Simulation summary

Formula & Symmetry & Method & Remark & Highest-frequency Γ mode without LO–TO splitting [cm^-1] \\
\hline
RhPtGe2 & Pmn21, No. 31 & PBEsol & without LO-TO splitting & 269 \\